Simulation summary

Within r2SCAN, Au4GaSn intermetallic (C2/m) is found to have a formation energy of -0.05 eV per atom.
Within r2SCAN, the lanthanum gadolinium gold oxide La2GdAuO6 (P-1) is found to have a formation energy of -2.89 eV per atom.
Rh5IrGa6 (Immm) was studied in r2SCAN, where its formation energy equals -0.68 eV per atom.
Ti4VGa5 intermetallic (P4/mmm) was studied in r2SCAN, where its formation energy equals -0.48 eV per atom.
Fe2CrO5 (Cmcm) was studied in r²SCAN+U, where its formation energy equals -1.76 eV per atom.
Within r2SCAN, Ti8O2N3 (C2/m) is found to have a formation energy of -1.80 eV per atom.
the potassium plutonium niobium oxide K2PuNb3O12 (R-3m) was studied in r²SCAN+U, where its formation energy equals -2.67 eV per atom.
Within r2SCAN, the magnesium plutonium fluoride MgPuF6 (Fm-3m) is found to have a formation energy of -3.82 eV per atom.
the ruthenium molybdenum telluride RuMo2Te4 (P-1) was studied in r²SCAN+rVV10, where its formation energy equals -0.36 eV per atom.
MoCrPd6 intermetallic (P4/mmm) was studied in r2SCAN, where its formation energy equals -0.10 eV per atom.
Within r²SCAN+rVV10, AlSe (C2/m) is found to have a formation energy of -0.76 eV per atom.
CsLi2BaCl5 (P4/mmm) was studied in r²SCAN+rVV10, where its formation energy equals -2.47 eV per atom.